Computed values

r2SCAN run on Rh6Al2B in Fm-3m finished: volume = 13.2 Å³ per atom
r2SCAN run on kröhnkite-type Na2Cd(SO4)2·2H2O finished: formation energy = -1.55 eV/atom
r2SCAN+U run on GaUCl5 in C2/c finished: formation energy = -1.67 eV/atom
r2SCAN run on Y6Cu2Ag in Immm finished: interband ε_2 at 0.5 eV = 73, interband ε_2 at 0.75 eV = 47, interband ε_2 at 1 eV = 34, interband ε_2 at 1.25 eV = 31, interband ε_2 at 1.5 eV = 25, interband ε_2 at 2 eV = 15
r2SCAN run on eta-Mo3Mn3C finished: plasma energy = 1.84 eV, RMS Fermi velocity = 1.84 ×10⁵ m/s, ρ_0λ product = 30.3 ×10⁻¹⁶ Ω m², transport spin polarisation = -14 %
r2SCAN run on Sn4P3 in R-3m finished: interband ε_2 at 3 eV = 19, interband ε_2 at 5 eV = 6.3
r2SCAN run on L21 Co2VSi finished: electron occupation of the 3d subshell per cobalt atom = 7.9, E_F-referenced center of mass of the occupied Co 3d partial DOS = -2.91 eV, electron occupation of the 3d subshell per vanadium atom = 4.0, E_F-referenced center of mass of the occupied V 3d partial DOS = -2.75 eV, electron occupation of the 3p subshell per silicon atom = 3.2, E_F-referenced center of mass of the occupied Si 3p partial DOS = -5.10 eV
r2SCAN+rVV10 run on Cs4GeCl6 in R-3c finished: shortest Ge–Cl distance = 2.71 Å, shortest Cs–Cl distance = 3.37 Å